| formula | symmetry | case | functional | remark | result |
|---|---|---|---|---|---|
| FePtPdNi | Pmmm, no. 47 | - | PBEsol | - | density of states within about 0.2 eV of the Fermi energy 0.847 states/eV per atom; average electron speed at the Fermi level 3.064 10⁵ m/s; spin polarization near the Fermi level -56.36 %; maximum atom-resolved spin moment 3.094 μB |
| NbTi3Si4 | Pmmm | - | PW91 | - | density of states within about 0.2 eV of the Fermi energy 0.624 states/eV per atom |
| Cd$_2$OTe | P3m1, no. 156 | - | PBE | doubtful | density of states within about 0.2 eV of the Fermi energy 0.251 states/eV per atom |
| PtCu$_2$Al$_6$ | P$\bar{3}$m1, no. 164 | - | r²SCAN | - | density of states within about 0.2 eV of the Fermi energy 0.290 states/eV per atom |
| Cu3Au-type TiZn$_3$ | - | - | PBEsol | - | density of states within about 0.2 eV of the Fermi energy 0.763 states/eV per atom; average electron speed at the Fermi level 3.673 10⁵ m/s |
| TiSSe | P3m1, no. 156 | - | LDA | - | density of states within about 0.2 eV of the Fermi energy 0.307 states/eV per atom |
| HfTi$_8$ | Amm2, no. 38 | - | PBEsol | - | density of states within about 0.2 eV of the Fermi energy 0.961 states/eV per atom |
| Si$_2$CGe | P3m1, no. 156 | - | PBE | - | density of states within about 0.2 eV of the Fermi energy 0.166 states/eV per atom |
| Mn$_2$CoNiGe$_2$ | P$\bar{6}$m2, no. 187 | -1.5% biaxial strain in the (0001) plane | PBEsol | - | density of states within about 0.2 eV of the Fermi energy 0.779 states/eV per atom; spin polarization near the Fermi level -16.91 %; maximum atom-resolved spin moment 2.376 μB; strain energy E$_s$ 7.940 meV per atom; mean in-plane stress (negative in compression) -6.825 GPa |
| InBNP | P3m1, no. 156 | - | r²SCAN+rVV10 | - | density of states within about 0.2 eV of the Fermi energy 0.338 states/eV per atom |
| VSnS$_4$ | C2/m, no. 12 | +2.4% uniaxial strain along [001] | LDA | - | density of states within about 0.2 eV of the Fermi energy 0.571 states/eV per atom; spin polarization near the Fermi level 5.73 %; maximum atom-resolved spin moment 0.144 μB; strain energy E$_s$ 4.388 meV per atom; applied uniaxial stress (σ > 0 for tension) 3.023 GPa |
| SnHgSeTe | Pm | +0.8% biaxial strain in the (100) plane | vdW-DF | doubtful: the k-mesh, or the interpolation on it, may be too coarse | density of states within about 0.2 eV of the Fermi energy 0.367 states/eV per atom |
| PtNiGeSi | Pmn21 | +1.6% uniaxial strain along [001], other dimensions held | PBEsol | - | density of states within about 0.2 eV of the Fermi energy 0.280 states/eV per atom; strain energy E$_s$ 2.613 meV per atom; applied uniaxial stress (σ > 0 for tension) 3.685 GPa |
| ZrSe2 | Fm-3m | - | PBEsol | doubtful | density of states within about 0.2 eV of the Fermi energy 0.499 states/eV per atom |
| Cu$_2$MnPbTe$_4$ | I$\bar{4}$2m, no. 121 | at 4 GPa | PBEsol | - | density of states within about 0.2 eV of the Fermi energy 0.357 states/eV per atom; spin polarization near the Fermi level 38.43 %; maximum atom-resolved spin moment 3.454 μB |
| TiVO$_4$ | Cmmm, no. 65 | - | PBEsol | - | density of states within about 0.2 eV of the Fermi energy 0.464 states/eV per atom; spin polarization near the Fermi level 97.30 %; maximum atom-resolved spin moment 0.916 μB |